GeSe2 (space group P-3m1) / DFT (LDA) (remark: doubtful: it includes the strain energy of another functional's geometry) / energy relative to the Fdd2 structure 42.17 meV/atom